According to r2SCAN meta-GGA, GaZnSm [#194] has a number of electrons in occupied 5d states per Sm atom of 2.3, an occupied Sm 5d band centre relative to EF of -2.05 eV, a number of electrons in occupied 3d states per Zn atom of 9.9, an occupied Zn 3d band centre relative to EF of -7.40 eV, a number of electrons in occupied 4s states per Ga atom of 1.3 and an occupied Ga 4s band centre relative to EF of -6.44 eV.
At the r2SCAN meta-GGA level, Sr2Pd5In4 [Fmmm] shows a real part of the dielectric function at 633 nm of -7.2 and an ε″(633 nm) of 12.
According to r2SCAN meta-GGA, InPd₆Ca [#187] has a Pd–Pd nearest-neighbor distance of 2.78 Å, a minimum Pd–In interatomic distance of 2.84 Å and a minimum Ca–Pd interatomic distance of 2.87 Å.
According to r2SCAN meta-GGA, SrHf2S4 [Cmcm] has a magnitude of CQ(Hf) of 656 MHz and a highest ν_NQR(Hf) of 131 MHz.
At the r2SCAN+rVV10 level, ZnBa₃O [#221] shows a magnetic moment per atom of 0.0 Bohr magnetons per atom.
According to r2SCAN meta-GGA, Sc₁₂C₅O [#12] has a Drude plasma energy ħΩ_p of 1.89 eV, an rms Fermi velocity ⟨v_F²⟩^(1/2) of 2.27 ×10⁵ m/s, a bulk resistivity × electron mean free path of 34.4 ×10⁻¹⁶ Ω m², a minimum plasma frequency of 0.81 eV, a largest intraband plasma frequency of 2.26 eV and an electrical resistivity times electron mean free path (ρ·λ) for transport along the best axis of 24.5 ×10⁻¹⁶ Ω m².
According to r2SCAN meta-GGA, Am₄YN₅ [#87] has a ρλ along the worst axis of 29.1 ×10⁻¹⁶ Ω m² and a charge-current spin polarization Pj of 100 %.
At the r2SCAN+rVV10 level, HfAgKCl₆ [#163] shows a number of electrons in occupied 3p states per K atom of 6.0, a barycentre of the filled part of the K 3p band referenced to the valence band edge Ev of -12.16 eV, a number of electrons in occupied 4d states per Ag atom of 9.9, a barycentre of the filled part of the Ag 4d band referenced to the valence band edge Ev of -1.33 eV, a number of electrons in occupied 5d states per Hf atom of 2.4 and a number of electrons in occupied 3p states per Cl atom of 5.5.